Simulation summary

rocksalt LiCl (space group No. 225) | a fit to the RPA's screening (on r²SCAN's bands) | inverse range of the screening 1.30 Å⁻¹
CaZnP2O7 (space group No. 4) | r²SCAN+rVV10 | magnetic moment 0.0 μB per atom
Rh3Pb2S2(0001) (space group No. 166) | PBE | surface energy 0.3 J/m²
SiO2: α-quartz with 1 N and 2 Si added, and 1 O removed, in charge state −1, structure 1e2bec | Our DFT code (PBEsol) | energy from the start -1.71 eV
FeNiSi (space group No. 62) | r2SCAN | magnetic moment 0.0 μB per atom
SrIr3B2 (space group No. 191) | r2SCAN | density 13.86 g/cm³ | energy above competing phases 34 meV/atom | cohesive energy 6.48 eV/atom | states at Fermi level 0.18 per eV per atom
Ru3Ir5P4 (space group No. 215) | r2SCAN | spin polarisation of the current, negative for the minority spin 0.0 %
silicon grown at 1200 °C under a hydrogen partial pressure of 10^0 bar with gallium and tin concentrations of 10^20.35 and 10^20 cm⁻³ respectively | VASP (PBEsol with hybrid band edges) | log10 of the holes per cm³ 20.35 | acceptor level 0.0431 eV | log10 of the solubility per cm³ 20.04 | supersaturation 0.187 eV
Be2TeSe (space group R3m) | vdW-DF-cx | volume 20 Å³ per atom
La2TiSeS4 (space group Pnma) | r²SCAN+rVV10 | calculated band gap 1.0 eV
zinc-doped CuGaS2 with a dopant concentration of 10^20.7 cm⁻³, grown at 650 °C with anion and copper shares of 1 and 0.75 respectively | VASP (PBEsol with hybrid band edges) | log10 of the holes per cm³ 15.50 | acceptor level 0.166 eV | log10 of the compensating charge per cm³ 20.07 | log10 of the solubility per cm³ 21.22 | supersaturation -0.100 eV
Cu2O with Mg impurities at 10^16.6 cm⁻³, grown at 880 °C under conditions corresponding to 1 on a scale from anion-poor (0) to anion-rich (1) | Our DFT code (r²SCAN) | acceptor level 0.145 eV